Simulation summary

- Ge₃LaRh (100) surface in I4mm, 4.4 Å thick film: r2SCAN meta-GGA average DOS within approximately ±0.2 eV of the Fermi level 0.639 states/eV per atom
- CuNi (110) surface in P4/nmm, 7.0 Å thick film: DFT (PBEsol) average DOS within approximately ±0.2 eV of the Fermi level 1.128 states/eV per atom, DOS spin polarization near EF -64.50 %, maximum site-projected spin moment 0.539 μB
- Al₂CS in R3m: DFT (PBE) average DOS within approximately ±0.2 eV of the Fermi level 0.137 states/eV per atom
- Si₄TaTi, film with its surfaces parallel to the (110) planes, thickness: approx. 8 Å, indexing: ordered cell, substitution: Ge for outermost Si: DFT (PBEsol) average DOS within approximately ±0.2 eV of the Fermi level 0.537 states/eV per atom